| formula | case | functional | average N–Ge bond length (3 bonds of the defect N, 64-site supercell, single k-point) [Å] |
|---|---|---|---|
| germanium (Ge) | pair made of a substitutional Sb dopant and a substitutional N dopant (Sb_Ge–N_Ge), at the experimental lattice parameters, charge state 0, C_3v symmetry | GGA-PBEsol | 1.956 |